At the DFT (r2SCAN) level, VTiSiC3 (#156) (+2.4% shear deformation between [11-20] and [1-100]) (remark: without LO-TO splitting) shows a highest optical phonon frequency at Γ of 791 cm^-1.

According to DFT (PBEsol), Ra2AsI (#166) (remark: without LO-TO splitting) has a highest optical phonon frequency at Γ of 127 cm^-1.

According to DFT (PBEsol), W2IrPt (#25) has a lowest ω_opt(Γ) (< 0 if imaginary) of 105.1 cm^-1, an e-ph coupling constant of 0.283 and an electron mean free path λ (300 K) of 9.364 nm.

According to SevenNet-l3i5 (machine-learned potential), CaLaPdZn2 (#44) ((100) biaxial strain, ε = -1.2%) (remark: without LO-TO splitting) has a highest optical phonon frequency at Γ of 227 cm^-1.